Calculations on rhombohedral Zn$_2$HfGeO$_6$ (R3, no. 146) with HSE06 yield an excess enthalpy over a mechanical mixture of R$\bar{3}$ ZnGeO$_3$ and R$\bar{3}$ ZnHfO$_3$ of 32.42 meV/atom.